- Ba4BiI3 [P2/c]: r²SCAN+rVV10 nearest-neighbour bond length d(Ba–Bi) 3.41 angstrom, nearest-neighbour bond length d(Ba–I) 3.49 angstrom
- SrPt2Cu3 [P6/mmm]: r2SCAN nearest-neighbour bond length d(Pt–Cu) 2.58 angstrom, nearest-neighbour bond length d(Sr–Pt) 3.07 angstrom
- Mg5Ag2In2 [Cmce]: r2SCAN nearest-neighbour bond length d(Mg–Ag) 2.76 angstrom, nearest-neighbour bond length d(Mg–In) 2.96 angstrom
- Np(IO3)4 [P42/n]: r²SCAN+rVV10 nearest-neighbour bond length d(I–O) 1.80 angstrom, nearest-neighbour bond length d(Np–O) 2.34 angstrom
- MgRh2Al3 [Cmcm]: r2SCAN nearest-neighbour bond length d(Rh–Al) 2.51 angstrom, nearest-neighbour bond length d(Mg–Rh) 2.74 angstrom
- Y2ScNiCu2Al3 [Amm2]: r2SCAN nearest-neighbour bond length d(Ni–Al) 2.49 angstrom, nearest-neighbour bond length d(Cu–Al) 2.66 angstrom, nearest-neighbour bond length d(Sc–Cu) 2.78 angstrom, nearest-neighbour bond length d(Y–Cu) 2.87 angstrom
- Rb2MnSnS4 [I-4]: r²SCAN+rVV10 nearest-neighbour bond length d(Mn–S) 2.40 angstrom, nearest-neighbour bond length d(Sn–S) 2.41 angstrom, nearest-neighbour bond length d(Rb–S) 3.23 angstrom
- Cd3TeSe2 [Fdd2]: r²SCAN+rVV10 nearest-neighbour bond length d(Cd–Se) 2.64 angstrom, nearest-neighbour bond length d(Cd–Te) 2.80 angstrom
- K2NaVI6 [R-3]: r²SCAN+U+rVV10 nearest-neighbour bond length d(V–I) 2.79 angstrom, nearest-neighbour bond length d(Na–I) 3.13 angstrom, nearest-neighbour bond length d(K–I) 3.47 angstrom
- YNi5Si3 [Pnma]: r2SCAN nearest-neighbour bond length d(Ni–Si) 2.24 angstrom, nearest-neighbour bond length d(Y–Si) 2.91 angstrom
- YRu3Si2 [P6/mmm]: r2SCAN nearest-neighbour bond length d(Ru–Si) 2.42 angstrom, nearest-neighbour bond length d(Y–Si) 3.19 angstrom
- InPoI [P21/c]: r²SCAN+rVV10 nearest-neighbour bond length d(In–I) 2.77 angstrom, nearest-neighbour bond length d(In–Po) 2.89 angstrom
- C14H10CuI2O5 [P-1]: r²SCAN+rVV10 nearest-neighbour bond length d(H–O) 0.97 angstrom, nearest-neighbour bond length d(H–C) 1.08 angstrom, nearest-neighbour bond length d(C–O) 1.26 angstrom, shortest C–C distance 1.38 angstrom, nearest-neighbour bond length d(Cu–O) 1.95 angstrom, nearest-neighbour bond length d(C–I) 2.10 angstrom
- CsIn2AcBr6 [R3]: r²SCAN+rVV10 nearest-neighbour bond length d(Ac–Br) 3.03 angstrom, nearest-neighbour bond length d(In–Br) 3.09 angstrom, nearest-neighbour bond length d(Cs–Br) 3.47 angstrom
- CsAg2AtCl2 [P21/m]: r²SCAN+rVV10 nearest-neighbour bond length d(Ag–Cl) 2.61 angstrom, nearest-neighbour bond length d(Ag–At) 2.95 angstrom, nearest-neighbour bond length d(Cs–Cl) 3.41 angstrom
- PdF3 [P321]: r2SCAN nearest-neighbour bond length d(Pd–F) 1.95 angstrom
- CuMgP2O7 [P-1]: r2SCAN nearest-neighbour bond length d(P–O) 1.51 angstrom, nearest-neighbour bond length d(Cu–O) 1.89 angstrom, nearest-neighbour bond length d(Mg–O) 1.99 angstrom
- AgTeI3 [P1]: r²SCAN+rVV10 nearest-neighbour bond length d(Te–I) 2.77 angstrom, nearest-neighbour bond length d(Ag–I) 2.79 angstrom
- YBi3V4O16 [C222]: r2SCAN nearest-neighbour bond length d(V–O) 1.71 angstrom, nearest-neighbour bond length d(Y–O) 2.32 angstrom, nearest-neighbour bond length d(Bi–O) 2.36 angstrom
- Ag2In6Sn [C2/m]: r2SCAN nearest-neighbour bond length d(Ag–In) 2.83 angstrom, nearest-neighbour bond length d(In–Sn) 3.04 angstrom
- Ti4TaAl3 [P4/mmm]: r2SCAN nearest-neighbour bond length d(Ti–Al) 2.82 angstrom, nearest-neighbour bond length d(Ti–Ta) 2.85 angstrom
- MoSbOF9 [P21/c]: r²SCAN+rVV10 nearest-neighbour bond length d(Mo–O) 1.64 angstrom, nearest-neighbour bond length d(Mo–F) 1.80 angstrom, nearest-neighbour bond length d(Sb–F) 1.86 angstrom
- gamma-elemental sulfur: r²SCAN+rVV10 shortest S–S distance 2.05 angstrom
- CaPaF6 [Fm-3m]: r2SCAN nearest-neighbour bond length d(Pa–F) 2.20 angstrom, nearest-neighbour bond length d(Ca–F) 2.25 angstrom
- BiInTa2O8 [P-1]: r2SCAN nearest-neighbour bond length d(Ta–O) 1.89 angstrom, nearest-neighbour bond length d(In–O) 2.10 angstrom, nearest-neighbour bond length d(Bi–O) 2.21 angstrom
- Sr2Au3Zn4Ga [P-4m2]: r2SCAN nearest-neighbour bond length d(Au–Zn) 2.59 angstrom, nearest-neighbour bond length d(Zn–Ga) 2.60 angstrom, nearest-neighbour bond length d(Sr–Zn) 3.37 angstrom
- V3(P2S6)2 [C2]: r²SCAN+rVV10 nearest-neighbour bond length d(P–S) 2.01 angstrom, nearest-neighbour bond length d(V–S) 2.35 angstrom
- C12H12ClFN2O3 [P-1]: r²SCAN+rVV10 nearest-neighbour bond length d(H–N) 1.03 angstrom, nearest-neighbour bond length d(C–H) 1.08 angstrom, nearest-neighbour bond length d(C–O) 1.22 angstrom, shortest N–N distance 1.29 angstrom, nearest-neighbour bond length d(C–N) 1.32 angstrom, nearest-neighbour bond length d(C–F) 1.35 angstrom
- Na2AsS2 [C2/m]: r2SCAN nearest-neighbour bond length d(As–S) 2.22 angstrom, nearest-neighbour bond length d(Na–S) 2.78 angstrom
- ZnAl2S4 (zinc aluminum sulfide) [P-42m]: r2SCAN nearest-neighbour bond length d(Al–S) 2.27 angstrom, nearest-neighbour bond length d(Zn–S) 2.34 angstrom
- CaScGa [P4/nmm]: r2SCAN nearest-neighbour bond length d(Sc–Ga) 2.78 angstrom, nearest-neighbour bond length d(Ca–Ga) 3.00 angstrom
- La8RhIr3Au3 [R-3m]: r2SCAN nearest-neighbour bond length d(La–Rh) 2.87 angstrom, nearest-neighbour bond length d(La–Ir) 2.90 angstrom, nearest-neighbour bond length d(La–Au) 3.17 angstrom